DFT results

* rutile GeO2 (P42/mnm) with Nb on 4.17% of the Ge sites (1.5×10²¹ cm⁻³), periodic array of neutral dopants, at the undoped r2SCAN lattice, no spin-orbit coupling: TASK on r2SCAN geometries (remark: not checked against measurements) calculated ⟨E⟩ − E_v of the majority-spin impurity band in the bandgap 2.75 eV, calculated E_bottom(in-gap impurity band, majority spin) − E_V 2.74 eV, calculated upper edge of the majority-spin impurity band in the gap, measured from the valence band maximum 2.76 eV, filling fraction of the dopant-induced majority-spin band in the gap 100 %, Nb-projected weight of the in-gap impurity band (majority spin) 80 %, fraction of the majority-spin in-gap impurity band localized on the nearest neighbors of Nb 4 %
* P at the Σ11 (113)[1-10] symmetric tilt grain boundary in bcc Mo, most stable site, one solute atom per 0.99 nm²: DFT (r2SCAN) closest P-Mo separation at the solute atom 2.43 Å, Bader partial charge of the P impurity atom -1.17 e, Voronoi polyhedral volume of the P solute atom 13.8 Å3